Relaxed structures from a DFT study of Se on As's site at the As core of the Lomer edge dislocation in GaAs (F-43m)

They can include metastable forms and reference structures, such as a clean host or a free molecule. Learned potentials proposed many of the starting structures, and made any amorphous part.

The defect in the dipole's cell (As279Ga280Se, charge -1), relaxed in r2SCAN:
560
Lattice="19.9079 -20.1493 -2.0116 19.9108 20.1493 1.9971 0 0 16.0337" pbc="T T T"
Ga 19.943 -18.002 -0.01
As 22.04 -16.566 -0.011
As 18.079 -16.489 -0.007
Ga 24.436 -12.29 -0.011
Ga 20.454 -12.24 -0.008
Ga 16.551 -12.141 -0.008
Ga 12.63 -11.962 -0.005
As 26.511 -10.897 -0.012
As 18.536 -10.752 -0.008
As 22.463 -10.806 -0.008
As 10.616 -10.663 -0.004
As 14.643 -10.676 -0.006
Ga 8.632 -6.671 -0.003
Ga 12.6 -6.67 -0.006
Ga 16.502 -6.561 -0.006
Ga 20.377 -6.473 -0.008
Ga 24.393 -6.467 -0.01
Ga 28.487 -6.399 -0.011
Ga 32.565 -6.399 -0.012
As 10.616 -5.361 -0.004
As 6.726 -5.222 -0.003
As 14.507 -5.223 -0.006
As 18.36 -5.036 -0.007
As 22.327 -5.026 -0.009
As 26.371 -4.981 -0.008
As 34.68 -4.98 -0.016
As 30.526 -4.882 -0.012
Ga 9.4 -1.237 -0.004
Ga 11.834 -1.238 -0.004
Ga 5.553 -0.821 -0.002
Ga 15.68 -0.821 -0.006
Ga 1.54 -0.739 -0.001
Ga 19.694 -0.739 -0.008
Ga 23.732 -0.699 -0.006
Ga 37.321 -0.699 -0.016
Ga 27.776 -0.638 -0.007
Ga 33.276 -0.637 -0.008
As 19.553 -19.401 1.995
Ga 18.312 -15.083 1.999
Ga 22.261 -15.143 1.993
As 20.341 -13.659 1.997
As 24.347 -13.742 1.993
As 16.482 -13.518 1.996
Ga 18.537 -9.357 1.996
Ga 22.467 -9.361 1.996
Ga 26.506 -9.407 1.992
Ga 10.616 -9.323 2.004
Ga 14.629 -9.329 1.999
As 8.605 -8.014 2.001
As 12.626 -8.013 1.999
As 16.581 -7.932 1.998
As 20.477 -7.898 1.996
As 24.475 -7.928 1.995
As 28.507 -7.894 1.993
Ga 10.616 -4.028 2
Ga 6.844 -3.86 2.001
Ga 14.39 -3.861 1.999
Ga 18.165 -3.622 1.997
Ga 22.137 -3.594 1.995
Ga 26.232 -3.522 1.996
Ga 34.819 -3.521 1.989
Ga 30.526 -3.382 1.993
As 8.792 -2.512 2
As 12.441 -2.514 2
As 5.119 -2.213 2.002
As 16.114 -2.213 1.998
As 20.052 -2.145 1.996
As 24.065 -2.119 1.997
As 36.987 -2.118 1.988
As 28.223 -2.016 1.993
As 32.828 -2.016 1.992
Ga 8.184 1.909 2.001
Ga 13.05 1.909 1.999
Ga 4.053 2.1 2.003
Ga 17.181 2.1 1.997
Ga 21.199 2.147 1.998
Ga 25.11 2.214 1.994
Ga 35.943 2.214 1.991
Ga 28.745 2.607 1.998
Ga 32.301 2.607 1.987
As 10.617 3.102 2
As 6.241 3.466 2.001
As 14.993 3.465 1.998
As 19.103 3.583 1.999
As 23.063 3.66 1.995
As 26.776 3.942 1.996
As 34.273 3.939 1.99
Se 30.524 4.274 1.992
Ga 8.603 7.712 2
Ga 12.633 7.712 1.999
Ga 16.708 7.859 1.999
Ga 20.689 7.91 1.996
Ga 24.591 8.009 1.996
Ga 28.512 8.188 1.994
As 10.617 9.233 2
As 14.632 9.252 2
As 18.679 9.343 1.996
As 22.606 9.398 1.996
As 26.499 9.474 1.994
Ga 24.641 13.589 1.995
Ga 16.751 13.683 1.998
Ga 20.766 13.677 1.997
As 18.816 15.124 1.998
As 22.783 15.113 1.995
Ga 19.954 -18.002 4
As 22.047 -16.565 3.998
As 18.091 -16.491 4.003
Ga 24.436 -12.29 3.997
Ga 20.454 -12.24 4.001
Ga 16.551 -12.141 4.003
Ga 12.629 -11.979 4.009
As 26.511 -10.897 3.996
As 18.536 -10.752 4
As 22.464 -10.806 4
As 10.615 -10.674 4.003
As 14.638 -10.682 4
Ga 8.632 -6.671 4.006
Ga 12.6 -6.671 4.004
Ga 16.502 -6.561 4.002
Ga 20.377 -6.473 4
Ga 24.393 -6.467 3.998
Ga 28.487 -6.399 3.997
Ga 32.565 -6.399 3.996
As 10.616 -5.362 4.004
As 6.726 -5.223 4.005
As 14.507 -5.223 4.003
As 18.36 -5.037 4.001
As 22.327 -5.026 3.999
As 26.371 -4.98 4.001
As 34.68 -4.98 3.993
As 30.526 -4.882 3.998
Ga 9.4 -1.237 4.004
Ga 11.834 -1.238 4.004
Ga 5.552 -0.821 4.006
Ga 15.68 -0.821 4.002
Ga 1.54 -0.739 4.008
Ga 19.694 -0.739 4
Ga 23.732 -0.7 4.001
Ga 37.322 -0.698 3.991
Ga 27.775 -0.638 3.993
Ga 33.275 -0.637 3.993
As 7.75 0.528 4.005
As 13.483 0.528 4.003
As 3.678 0.697 4.008
As 17.555 0.697 4.001
As 21.589 0.747 4.003
As 25.607 0.841 3.999
As 35.446 0.841 3.996
As 29.282 1.328 4.012
As 31.768 1.328 4.003
Ga 10.617 4.628 4.004
Ga 6.406 4.908 4.005
Ga 14.829 4.908 4.002
Ga 18.882 5.006 4.003
Ga 22.83 5.066 4.001
Ga 26.662 5.296 4.013
Ga 34.387 5.294 4.007
As 8.584 6.207 4.004
As 12.65 6.207 4.003
As 16.796 6.406 4.004
As 20.801 6.49 4
As 24.658 6.633 4.001
As 28.498 6.834 3.988
As 32.553 6.835 3.986
Ga 10.618 10.739 4.004
Ga 14.638 10.742 4.004
Ga 18.676 10.789 4.001
Ga 22.606 10.793 4.001
Ga 26.513 10.82 4
As 16.668 12.222 4.002
As 24.561 12.218 3.999
As 12.636 12.254 4.004
As 20.665 12.252 4.001
Ga 22.978 16.527 4
Ga 19.007 16.556 4.002
As 21.091 18.005 4.001
Ga 30.526 5.629 4.083
As 19.555 -19.402 6.003
Ga 18.312 -15.082 6.007
Ga 22.263 -15.142 6.002
As 20.343 -13.659 6.005
As 24.348 -13.742 6.001
As 16.483 -13.518 6.006
Ga 18.536 -9.358 6.004
Ga 22.467 -9.36 6.004
Ga 26.506 -9.407 6.001
Ga 10.616 -9.33 6.01
Ga 14.628 -9.334 6.006
As 8.606 -8.017 6.009
As 12.625 -8.017 6.007
As 16.58 -7.935 6.005
As 20.477 -7.898 6.004
As 24.475 -7.928 6.003
As 28.507 -7.894 6.001
Ga 10.616 -4.029 6.009
Ga 6.844 -3.861 6.01
Ga 14.39 -3.861 6.008
Ga 18.166 -3.623 6.006
Ga 22.137 -3.593 6.003
Ga 26.235 -3.519 6.003
Ga 34.817 -3.518 5.996
Ga 30.526 -3.378 6
As 8.792 -2.512 6.008
As 12.441 -2.514 6.008
As 5.119 -2.213 6.01
As 16.114 -2.213 6.006
As 20.052 -2.145 6.005
As 24.065 -2.118 6.006
As 36.986 -2.117 5.996
As 28.224 -2.01 6
As 32.826 -2.011 5.999
Ga 8.186 1.909 6.009
Ga 13.048 1.909 6.007
Ga 4.058 2.1 6.012
Ga 17.177 2.1 6.005
Ga 21.189 2.146 6.007
Ga 25.096 2.211 6.007
Ga 35.957 2.211 6.003
Ga 28.775 2.667 6.017
Ga 32.275 2.666 6.009
As 10.617 3.102 6.008
As 6.243 3.466 6.01
As 14.99 3.466 6.007
As 19.096 3.583 6.008
As 23.05 3.658 6.005
As 26.757 3.927 6.012
As 34.293 3.926 6.006
As 30.526 4.251 6.016
Ga 8.603 7.712 6.008
Ga 12.632 7.712 6.008
Ga 16.707 7.859 6.008
Ga 20.689 7.91 6.005
Ga 24.59 8.009 6.007
Ga 28.513 8.17 6.007
As 10.617 9.233 6.008
As 14.632 9.252 6.009
As 18.679 9.343 6.005
As 22.605 9.399 6.004
As 26.503 9.467 6
Ga 24.641 13.589 6.004
Ga 16.751 13.683 6.006
Ga 20.766 13.677 6.005
As 18.816 15.124 6.006
As 22.782 15.113 6.004
Ga 19.953 -18.001 8.007
As 22.047 -16.565 8.006
As 18.091 -16.492 8.01
Ga 24.436 -12.289 8.006
Ga 20.455 -12.239 8.009
Ga 16.552 -12.139 8.009
Ga 12.632 -11.978 8.012
As 26.512 -10.896 8.005
As 18.538 -10.751 8.009
As 22.465 -10.805 8.009
As 10.615 -10.675 8.013
As 14.64 -10.68 8.011
Ga 8.632 -6.674 8.013
Ga 12.6 -6.673 8.011
Ga 16.501 -6.564 8.01
Ga 20.377 -6.473 8.008
Ga 24.394 -6.466 8.006
Ga 28.487 -6.397 8.006
Ga 32.566 -6.398 8.005
As 10.616 -5.364 8.012
As 6.726 -5.224 8.013
As 14.506 -5.225 8.011
As 18.359 -5.038 8.01
As 22.327 -5.026 8.007
As 26.372 -4.979 8.008
As 34.68 -4.978 8
As 30.526 -4.88 8.005
Ga 9.4 -1.237 8.012
Ga 11.834 -1.238 8.012
Ga 5.553 -0.821 8.014
Ga 15.68 -0.821 8.011
Ga 1.541 -0.739 8.016
Ga 19.693 -0.739 8.009
Ga 23.732 -0.699 8.011
Ga 37.321 -0.698 8.001
Ga 27.787 -0.633 8.006
Ga 33.263 -0.632 8.006
As 7.751 0.528 8.014
As 13.482 0.528 8.011
As 3.679 0.697 8.016
As 17.554 0.697 8.009
As 21.587 0.747 8.011
As 25.608 0.837 8.008
As 35.445 0.838 8.005
As 29.278 1.328 8.011
As 31.77 1.326 8.003
Ga 10.617 4.628 8.012
Ga 6.407 4.908 8.014
Ga 14.828 4.908 8.011
Ga 18.88 5.007 8.012
Ga 22.829 5.067 8.009
Ga 26.671 5.304 8.014
Ga 34.381 5.303 8.008
Ga 30.526 5.575 8.015
As 8.584 6.207 8.013
As 12.65 6.207 8.012
As 16.794 6.407 8.012
As 20.799 6.491 8.009
As 24.658 6.632 8.01
As 28.514 6.831 8.007
As 32.538 6.831 8.005
Ga 10.618 10.739 8.012
Ga 14.638 10.742 8.013
Ga 18.676 10.789 8.009
Ga 22.606 10.793 8.009
Ga 26.515 10.816 8.007
As 16.668 12.222 8.01
As 24.563 12.216 8.006
As 12.636 12.255 8.013
As 20.665 12.252 8.009
Ga 22.978 16.527 8.008
Ga 19.006 16.557 8.01
As 21.091 18.005 8.009
As 19.555 -19.402 10.011
Ga 18.312 -15.082 10.012
Ga 22.262 -15.142 10.01
As 20.343 -13.659 10.013
As 24.348 -13.742 10.01
As 16.482 -13.518 10.012
Ga 18.537 -9.357 10.013
Ga 22.468 -9.36 10.013
Ga 26.506 -9.407 10.009
Ga 10.616 -9.33 10.015
Ga 14.628 -9.333 10.015
As 8.606 -8.017 10.018
As 12.625 -8.017 10.016
As 16.58 -7.934 10.016
As 20.477 -7.898 10.013
As 24.476 -7.927 10.012
As 28.507 -7.893 10.01
Ga 10.616 -4.029 10.016
Ga 6.844 -3.861 10.017
Ga 14.39 -3.862 10.015
Ga 18.165 -3.623 10.013
Ga 22.137 -3.594 10.011
Ga 26.235 -3.521 10.013
Ga 34.817 -3.52 10.006
Ga 30.526 -3.379 10.009
As 8.792 -2.513 10.016
As 12.441 -2.514 10.016
As 5.119 -2.213 10.018
As 16.113 -2.213 10.014
As 20.052 -2.145 10.013
As 24.065 -2.119 10.014
As 36.987 -2.118 10.004
As 28.224 -2.015 10.01
As 32.827 -2.015 10.009
Ga 8.186 1.909 10.018
Ga 13.048 1.909 10.015
Ga 4.058 2.1 10.02
Ga 17.176 2.1 10.013
Ga 21.189 2.147 10.015
Ga 25.099 2.214 10.011
Ga 35.953 2.213 10.008
Ga 28.785 2.669 10.014
Ga 32.265 2.668 10.005
As 10.617 3.102 10.017
As 6.244 3.466 10.018
As 14.99 3.466 10.015
As 19.096 3.584 10.016
As 23.051 3.657 10.012
As 26.763 3.927 10.012
As 34.288 3.925 10.006
As 30.525 4.262 10.009
Ga 8.603 7.712 10.017
Ga 12.632 7.712 10.016
Ga 16.707 7.859 10.016
Ga 20.688 7.911 10.013
Ga 24.589 8.011 10.013
Ga 28.51 8.171 10.011
As 10.617 9.234 10.017
As 14.631 9.253 10.017
As 18.678 9.344 10.014
As 22.604 9.399 10.013
As 26.501 9.47 10.011
Ga 24.643 13.586 10.011
Ga 16.75 13.684 10.014
Ga 20.766 13.677 10.013
As 18.816 15.124 10.014
As 22.784 15.111 10.012
Ga 19.954 -18.002 12.014
As 22.047 -16.565 12.014
As 18.092 -16.491 12.016
Ga 24.436 -12.29 12.014
Ga 20.454 -12.24 12.017
Ga 16.551 -12.141 12.015
Ga 12.63 -11.979 12.015
As 26.511 -10.896 12.013
As 18.536 -10.752 12.017
As 22.464 -10.806 12.017
As 10.616 -10.674 12.022
As 14.639 -10.682 12.021
Ga 8.632 -6.671 12.02
Ga 12.6 -6.671 12.018
Ga 16.502 -6.561 12.018
Ga 20.377 -6.472 12.017
Ga 24.394 -6.465 12.016
Ga 28.487 -6.397 12.014
Ga 32.565 -6.397 12.013
As 10.616 -5.362 12.021
As 6.726 -5.222 12.022
As 14.507 -5.223 12.019
As 18.36 -5.036 12.018
As 22.327 -5.026 12.016
As 26.372 -4.978 12.018
As 34.68 -4.978 12.011
As 30.526 -4.88 12.014
Ga 9.4 -1.237 12.02
Ga 11.834 -1.239 12.02
Ga 5.553 -0.821 12.022
Ga 15.68 -0.821 12.019
Ga 1.541 -0.739 12.024
Ga 19.693 -0.74 12.017
Ga 23.732 -0.699 12.018
Ga 37.321 -0.698 12.008
Ga 27.787 -0.633 12.014
Ga 33.264 -0.632 12.013
As 7.751 0.528 12.022
As 13.482 0.528 12.02
As 3.679 0.697 12.024
As 17.554 0.697 12.017
As 21.587 0.747 12.018
As 25.608 0.837 12.013
As 35.445 0.838 12.01
As 29.278 1.327 12.015
As 31.771 1.326 12.007
Ga 10.617 4.628 12.021
Ga 6.407 4.908 12.022
Ga 14.828 4.908 12.019
Ga 18.88 5.007 12.02
Ga 22.829 5.067 12.015
Ga 26.67 5.304 12.011
Ga 34.38 5.302 12.005
Ga 30.526 5.575 12.004
As 8.585 6.207 12.021
As 12.65 6.207 12.02
As 16.794 6.407 12.021
As 20.799 6.491 12.016
As 24.658 6.633 12.016
As 28.514 6.831 12.014
As 32.538 6.831 12.012
Ga 10.618 10.74 12.021
Ga 14.638 10.742 12.021
Ga 18.675 10.79 12.018
Ga 22.606 10.793 12.017
Ga 26.514 10.816 12.016
As 16.667 12.223 12.019
As 24.563 12.216 12.017
As 12.636 12.255 12.021
As 20.665 12.252 12.018
Ga 22.978 16.527 12.016
Ga 19.006 16.556 12.019
As 21.092 18.005 12.017
As 19.553 -19.401 14.019
Ga 18.311 -15.084 14.021
Ga 22.261 -15.143 14.019
As 20.341 -13.659 14.022
As 24.347 -13.742 14.018
As 16.482 -13.517 14.021
Ga 18.537 -9.357 14.021
Ga 22.467 -9.36 14.021
Ga 26.506 -9.407 14.017
Ga 10.616 -9.323 14.021
Ga 14.629 -9.329 14.022
As 8.605 -8.013 14.026
As 12.626 -8.013 14.024
As 16.582 -7.932 14.023
As 20.477 -7.898 14.021
As 24.475 -7.928 14.02
As 28.508 -7.894 14.017
Ga 10.616 -4.028 14.025
Ga 6.844 -3.86 14.026
Ga 14.39 -3.861 14.024
Ga 18.166 -3.622 14.022
Ga 22.137 -3.593 14.02
Ga 26.235 -3.519 14.023
Ga 34.816 -3.518 14.016
Ga 30.526 -3.378 14.019
As 8.792 -2.512 14.025
As 12.441 -2.514 14.025
As 5.119 -2.213 14.027
As 16.114 -2.213 14.023
As 20.053 -2.144 14.021
As 24.065 -2.118 14.023
As 36.986 -2.117 14.013
As 28.224 -2.011 14.02
As 32.826 -2.01 14.019
Ga 8.186 1.909 14.026
Ga 13.048 1.909 14.024
Ga 4.058 2.1 14.028
Ga 17.177 2.1 14.021
Ga 21.189 2.146 14.022
Ga 25.096 2.211 14.015
Ga 35.957 2.21 14.012
Ga 28.774 2.667 14.009
Ga 32.275 2.665 14.002
As 10.617 3.102 14.025
As 6.244 3.466 14.026
As 14.99 3.466 14.023
As 19.096 3.583 14.024
As 23.05 3.658 14.019
As 26.757 3.927 14.013
As 34.293 3.925 14.007
As 30.525 4.25 14.002
Ga 8.603 7.712 14.025
Ga 12.632 7.712 14.025
Ga 16.708 7.859 14.025
Ga 20.689 7.91 14.02
Ga 24.591 8.009 14.019
Ga 28.512 8.17 14.013
As 10.617 9.233 14.025
As 14.632 9.252 14.026
As 18.679 9.344 14.022
As 22.606 9.399 14.022
As 26.503 9.468 14.022
Ga 24.641 13.589 14.019
Ga 16.75 13.685 14.024
Ga 20.766 13.677 14.022
As 18.816 15.124 14.023
As 22.782 15.113 14.021
Ga 30.525 5.631 15.933
As 7.75 0.528 16.03
As 13.483 0.528 16.028
As 3.678 0.697 16.032
As 17.555 0.697 16.026
As 21.59 0.747 16.027
As 25.608 0.841 16.022
As 35.447 0.842 16.02
As 29.281 1.33 16.015
As 31.766 1.326 16.007
Ga 10.617 4.628 16.029
Ga 6.406 4.908 16.031
Ga 14.829 4.908 16.028
Ga 18.882 5.006 16.028
Ga 22.83 5.066 16.023
Ga 26.663 5.295 16.011
Ga 34.388 5.294 16.006
As 8.584 6.207 16.03
As 12.65 6.207 16.029
As 16.796 6.406 16.029
As 20.801 6.49 16.025
As 24.658 6.633 16.025
As 28.498 6.835 16.033
As 32.553 6.834 16.031
Ga 10.618 10.739 16.029
Ga 14.638 10.742 16.029
Ga 18.676 10.789 16.026
Ga 22.606 10.793 16.025
Ga 26.513 10.82 16.022
As 16.668 12.222 16.027
As 24.561 12.218 16.024
As 12.636 12.255 16.029
As 20.665 12.252 16.026
Ga 22.978 16.528 16.025
Ga 19.006 16.557 16.028
As 21.091 18.005 16.026
